Within r²SCAN, the (11-20) surface of Zr5HgPb3 (P63/mcm) is found to have an E_vac − E_F of 3.93 eV.
Within r²SCAN, NaYMnWO6 (P21) is found to have a site magnetic moment (max.) of 4.06 μB, a μ_0M of 0.00 T and a FM stabilisation energy against the most favourable competing order of -13 meV per magnetic atom.
B6 Ta3 Ti2 (Cmmm, no. 65) was studied in GGA-PBEsol, where its enthalpy of formation equals -0.94 eV atom⁻¹.
Within r²SCAN, schiavinatoite (NbBO4) (species: Al) is found to have an energy liberated by reaction with solid Al of 2.72 eV per Al atom and a first-step aluminum uptake by weight of starting material of 19.8 %.